DFT results

β-Si3N4 (P63/m), Ag on Si's site, net spin 3 μB at charge 0 and 2 μB at charge -1 by HSE06 (remark: such values missed their lab check) -> relaxation energy (charge 0, from the geometry of charge -1) 0.56 eV, Huang Rhys factor (charge 0, from the geometry of charge -1) 12, effective phonon energy (charge 0, along the 0/-1 configuration coordinate) 35 meV, relaxation energy (charge -1, from the geometry of charge 0) 0.61 eV, Huang Rhys factor (charge -1, from the geometry of charge 0) 13, effective phonon energy (charge -1, along the 0/-1 configuration coordinate) 37 meV
monoclinic HfO₂ (P2₁/c, monoclinic), Na_Hf, net spin 0 μB at charge -1 and 1 μB at charge -2 by DD-r2SCAN (remark: one charge is never the lowest (negative U); from an extrapolated curve; such values missed their lab check) -> relaxation energy (charge -1, from the geometry of charge -2) 2.92 eV
low quartz (SiO₂), Ptᵢ, net spin 1 μB at charge -1 and 0 μB at charge -2, in a metastable form at charge -1 by HSE06 (remark: one charge is never the lowest (negative U); such values missed their lab check) -> relaxation energy (charge -1, from the geometry of charge -2) 0.95 eV, Huang Rhys factor (charge -1, from the geometry of charge -2) 40, effective phonon energy (charge -1, along the -1/-2 configuration coordinate) 17 meV, relaxation energy (charge -2, from the geometry of charge -1) 1.06 eV, Huang Rhys factor (charge -2, from the geometry of charge -1) 46, effective phonon energy (charge -2, along the -1/-2 configuration coordinate) 17 meV
GaN, Re_Ga, net spin 1 μB at charge +1 and 0 μB at charge 0 by r2SCAN (remark: one charge would lose its carrier to a band; such values missed their lab check) -> relaxation energy (charge +1, from the geometry of charge 0) 0.46 eV, Huang Rhys factor (charge +1, from the geometry of charge 0) 11, effective phonon energy (charge +1, along the +1/0 configuration coordinate) 32 meV, relaxation energy (charge 0, from the geometry of charge +1) 0.44 eV, Huang Rhys factor (charge 0, from the geometry of charge +1) 11, effective phonon energy (charge 0, along the +1/0 configuration coordinate) 31 meV
4H-SiC, Ptᵢ, net spin 0 μB at charge +2 and 1 μB at charge +1 by DD-r2SCAN (remark: such values missed their lab check) -> relaxation energy (charge +2, from the geometry of charge +1) 0.66 eV, Huang Rhys factor (charge +2, from the geometry of charge +1) 23, effective phonon energy (charge +2, along the +2/+1 configuration coordinate) 26 meV, relaxation energy (charge +1, from the geometry of charge +2) 0.48 eV, Huang Rhys factor (charge +1, from the geometry of charge +2) 18, effective phonon energy (charge +1, along the +2/+1 configuration coordinate) 22 meV
monoclinic ZnGaInO₄ (P2/m, monoclinic), V_O-V_Zn pair, with its cations ordered, on the O site with 2 Ga + 2 Zn neighbours at a mean 1.99 Å, net spin 1 μB at charge +1 and 0 μB at charge 0 by r2SCAN (remark: one charge is never the lowest (negative U); from an extrapolated curve; such values missed their lab check) -> relaxation energy (charge +1, from the geometry of charge 0) 0.38 eV, Huang Rhys factor (charge +1, from the geometry of charge 0) 7.3
diamond cubic Si (Fd-3m), As on Si's site next to a vacancy of Si, net spin 0 μB at charge +1 and 1 μB at charge 0 by HSE06 (remark: such values missed their lab check) -> relaxation energy (charge +1, from the geometry of charge 0) 0.13 eV, Huang Rhys factor (charge +1, from the geometry of charge 0) 6.7, effective phonon energy (charge +1, along the +1/0 configuration coordinate) 20 meV, relaxation energy (charge 0, from the geometry of charge +1) 0.15 eV, Huang Rhys factor (charge 0, from the geometry of charge +1) 7.0, effective phonon energy (charge 0, along the +1/0 configuration coordinate) 22 meV
alpha-Al₂O₃ (R3̄c, rhombohedral), Hf_Al, net spin 0 μB at charge +1 and 1 μB at charge 0 by HISS (remark: such values missed their lab check) -> relaxation energy (charge +1, from the geometry of charge 0) 1.16 eV, Huang Rhys factor (charge +1, from the geometry of charge 0) 14, effective phonon energy (charge +1, along the +1/0 configuration coordinate) 74 meV, relaxation energy (charge 0, from the geometry of charge +1) 1.16 eV, Huang Rhys factor (charge 0, from the geometry of charge +1) 14, effective phonon energy (charge 0, along the +1/0 configuration coordinate) 73 meV
zinc blende SiGe, V_Si, an ordered alloy, net spin 2 μB at charge 0 and 3 μB at charge -1, in a metastable form at charge 0 by HISS (remark: the spin is unsure; such values missed their lab check) -> relaxation energy (charge 0, from the geometry of charge -1) 0.12 eV, Huang Rhys factor (charge 0, from the geometry of charge -1) 8.3, effective phonon energy (charge 0, along the 0/-1 configuration coordinate) 15 meV, relaxation energy (charge -1, from the geometry of charge 0) 0.13 eV, Huang Rhys factor (charge -1, from the geometry of charge 0) 8.5, effective phonon energy (charge -1, along the 0/-1 configuration coordinate) 15 meV